crystal  theory  remark  result
rhombohedral MgAl2Se4(0001) on top of δ-ZnCl2(110)  r2SCAN+rVV10  -  work of separation 0.16 J m-2; shortest interatomic distance across the interface 3.41 Å; dipole-induced potential shift at the interface 0.01 eV
interface between Mo(110) and V-ended V3Si(001)  r2SCAN+rVV10  -  work of separation 4.61 J m-2; interfacial work of adhesion (bounded above by 2γ of the metal) 4.61 J m-2; θ_c 68 deg; interfacial distance 1.59 Å
interface between Ag(111) and NbB(010)  r2SCAN+rVV10  -  work of separation 2.75 J m-2; interfacial work of adhesion (bounded above by 2γ of the metal) 2.48 J m-2; θ_c 0 deg; interfacial distance 2.44 Å
tetragonal CoPt(001) on top of monoclinic AlGa3N4(010) [wurtzite (11-20)]  r2SCAN+rVV10  this method failed a lab check: work of separation  work of separation 2.52 J m-2
cubic CdS(100) on top of trigonal Te(10-10)  r2SCAN+rVV10  -  work of separation 0.37 J m-2; shortest interatomic distance across the interface 2.87 Å; dipole-induced potential shift at the interface 0.46 eV
orthorhombic ScGe2(010) on top of orthorhombic MoO3(100)  r2SCAN+rVV10  this method failed a lab check: work of separation  work of separation 2.31 J m-2
scheelite-type HfGeO4(001) on top of cubic Ge(111)  r2SCAN+rVV10  -  work of separation 0.57 J m-2; shortest interatomic distance across the interface 2.04 Å; dipole-induced potential shift at the interface 0.17 eV
interface between Sn(100) and V-ended V3Si(001)  r2SCAN+rVV10  -  work of separation 2.62 J m-2; interfacial work of adhesion (bounded above by 2γ of the metal) 1.19 J m-2; θ_c 0 deg; interfacial distance 1.48 Å
B27-TiB(210) on top of cubic MgAg(110)  r2SCAN+rVV10  -  work of separation 2.32 J m-2; shortest interatomic distance across the interface 2.26 Å; V_CPD 0.10 eV
hexagonal Hf(0001) on top of cubic Pd3Sn(111)  r2SCAN+rVV10  -  work of separation 4.04 J m-2; shortest interatomic distance across the interface 2.58 Å; V_CPD -0.21 eV
cubic Ir(100) on top of tetragonal FeGa3(001)  r2SCAN+rVV10  this method failed a lab check: work of separation  work of separation 4.57 J m-2
CuAu(101) on AlN(10−10) (wurtzite structure)  r2SCAN+rVV10  this method failed its lab check  work of separation 1.96 J m-2; interfacial work of adhesion (bounded above by 2γ of the metal) 1.96 J m-2; θ_c 67 deg
orthorhombic GeAsSe(001) on top of cubic PrN(100)  r2SCAN+rVV10  -  work of separation 0.60 J m-2; shortest interatomic distance across the interface 3.21 Å; dipole-induced potential shift at the interface 0.95 eV
orthorhombic Cr3C2(001) on top of monoclinic La2Si2O7(001)  r2SCAN+rVV10  this method failed a lab check: work of separation  work of separation 1.77 J m-2
interface between Rh(001) and LaAlO3(10−14)  r2SCAN+rVV10  this method failed a lab check: a work of adhesion's change between two substrates  work of separation 1.73 J m-2; interfacial work of adhesion (bounded above by 2γ of the metal) 1.73 J m-2; θ_c 116 deg
tetragonal AgInS2(101) on top of cubic RbH(110)  r2SCAN+rVV10  -  work of separation 0.71 J m-2; shortest interatomic distance across the interface 1.71 Å; dipole-induced potential shift at the interface 1.95 eV
interface between Pt(001) and LaGaO3(120)  r2SCAN+rVV10  this method failed a lab check: a work of adhesion's change between two substrates  work of separation 1.45 J m-2; interfacial work of adhesion (bounded above by 2γ of the metal) 1.45 J m-2; θ_c 115 deg
C15 NdMg2(110) on top of pyrochlore La2Zr2O7(110)  r2SCAN+rVV10  this method failed a lab check: work of separation  work of separation 1.01 J m-2
cubic Yb(111) on top of trigonal HfS2(0001)  r2SCAN+rVV10  this method failed a lab check: work of separation  work of separation 2.55 J m-2
cubic MgAg(100) on top of X1-La2SiO5(100)  r2SCAN+rVV10  this method failed a lab check: work of separation  work of separation 0.92 J m-2
1T-PtTe2(0001) on top of orthorhombic ZrSi(001)  r2SCAN+rVV10  -  work of separation 1.23 J m-2; shortest interatomic distance across the interface 2.81 Å; V_CPD 0.87 eV
trigonal TiSe2(0001) on top of wurtz-stannite AgCd2GaS4(110)  r2SCAN+rVV10  this method failed a lab check: work of separation  work of separation 0.24 J m-2
face-centered cubic Ag(110) on top of cubic AlAs(110)  r2SCAN+rVV10  this method failed a lab check: work of separation  work of separation 1.21 J m-2
interface between Co(0001) and LiF(110)  r2SCAN+rVV10  this method failed a lab check: a work of adhesion's change between two substrates  work of separation 0.55 J m-2; interfacial work of adhesion (bounded above by 2γ of the metal) 0.55 J m-2; θ_c 142 deg